{"formula": "initially bare Ru(10-10), after adsorbing 4.4 S per nm²", "case": "reaction S(g) → S(surface), 0.92 nm² cell", "xc": "rev-vdW-DF2//r2SCAN+rVV10", "remark": "r2SCAN+rVV10 missed its lab check; r2SCAN+rVV10's magnetism here may be an artefact", "cumulative average reaction energy up to this coverage, starting from zero [eV]": -6.04}
{"formula": "reaction MoCp(CO)2(NO)* → MoCp(CO)(NO)* + CO* on Mo(110) precovered with 9.1 CO per nm²", "case": "A = 1.75 nm²", "xc": "harmonic transition-state theory on r2SCAN+rVV10//rev-vdW-DF2", "remark": "the same calculation in rev-vdW-DF2 missed its lab check on clean surfaces' barriers; the barrier may be too high, as the path starts above the reactants' lowest state; any barrier to entering the layer is left out; may be too fast, as any rise to the separated fragments isn't counted", "log10 of the reactive sticking coefficient at 300 °C, neglecting site blocking by the layer": 0.0}
{"formula": "reaction WF6* + Zn* → WF5* + ZnF* on the W(110) surface", "xc": "harmonic transition-state theory on r2SCAN+rVV10//rev-vdW-DF2", "remark": "the same calculation in rev-vdW-DF2 missed its lab check on barriers; only an estimate, as no saddle converged; further bonds break past the saddle", "log10 of the backward rate constant in site⁻¹ s⁻¹ at 300 °C and unit coverages": -3.5}
{"formula": "Pca2₁ Hf0.5Zr0.5O2 with Mg on 6.25% and W on 6.25% of the cation sites", "case": "zero pressure, one Hf14Zr14Mg2W2O64 SQS", "xc": "HSE06", "remark": "not checked against measurements", "K_VRH [GPa]": 182, "G_VRH [GPa]": 101}
{"formula": "isolated Zn adatom at the A-type step (square microfacet) of Cu(111)", "xc": "PBEsol", "remark": "the same calculation in r2SCAN+rVV10 missed its lab check on metal adatoms", "E_ads at the step foot (vs. free atom, negative = bound) [eV]": -1.971}
{"formula": "bare, unpassivated (-111) surface of the monoclinic polymorph of HfO2", "case": "C atom (bonded to H, O and 2 C) of intact adsorbed AlMe2(OiPr), adsorbate coverage of 0.76 per nm²", "xc": "r2SCAN ΔSCF on r2SCAN+rVV10 geometries", "remark": "its lab check passed, but had no case like this", "C 1s binding energy (referenced to the vacuum level of the adsorbate-free surface, calibrated to one measured line) [eV]": 291.83}
{"formula": "Ge(100)(2×1) with two H atoms per dimer (one on each Ge)", "case": "etch step (*Ge)Ge(OH)3 + HF(g) → *GeH + GeF(OH)3(g) (HF breaking the last Ge-Ge back bond; once the site has reacted with 2 H2O), in-plane cell area of 1.28 nm²", "xc": "RPBE//r2SCAN+rVV10", "remark": "not checked against measurements; may include the relief of strain in an etched pit", "E(separated products) − E(separated reactants) [eV]": -0.66, "reaction energy from separated reactants to adsorbed products [eV]": -0.38, "desorption energy of the gas-phase product [eV]": -0.28}
{"formula": "S in place of Al at the Al3Sc(111)/AlN(000-1) (wurtzite, N-terminated) coincidence interface", "case": "most favorable segregation site, 1 solute per 1.16 nm², supercell with 4:13 surface cells, rotation angle 13.9°, in-plane strains in AlN of 3.2% and 3.2%", "xc": "r2SCAN", "remark": "an idealized interface, with no sites tried inside the AlN", "closest S-Al separation at the solute atom [Å]": 2.40, "closest S-Sc separation at the solute atom [Å]": 2.46, "closest S-N separation at the solute atom [Å]": 3.04, "atoms-in-molecules (AIM) charge of the S solute atom [e]": -1.67, "Voronoi volume of the S solute [Å^3]": 17.8}